Task: estimate the r2SCAN + spin-orbit coupling result for ordered BaAgAs₀.₅P₀.₅ [No. 187] (remark: The undoped crystal's own electrons and holes change the coefficient by 10 μV/K or more up to 10¹⁸ per cm³ at 600 K and up to 10¹⁹ at 900 K, and the second set's often at heavier doping and lower temperature too. Those values hang on the gap, and on giving electrons and holes the same relaxation time. r2SCAN usually makes a gap too narrow. HSE06 gives these bands a gap of 0.74 eV).
Answer: undoped Seebeck coefficient α at 300 K (scattering rate ∝ DOS) 710 uV/K, undoped Seebeck coefficient α at 600 K (scattering rate ∝ DOS) 379 uV/K and undoped Seebeck coefficient α at 900 K (scattering rate ∝ DOS) 268 uV/K